PBE+D3(BJ) gives ordered In₀.₇₅Ga₀.₂₅Se in P3m1, No. 156 a computed largest gap near E_F of 0.335 eV and a computed occupied-unoccupied gap of 0.335 eV. LAK gives V_Mg⁰ in orthorhombic magnesium silicon nitride (32-atom supercell, referenced to the pure elements) (remark: doubtful: it includes the strain energy of another functional's geometry) a ΔE_f of 6.28 eV.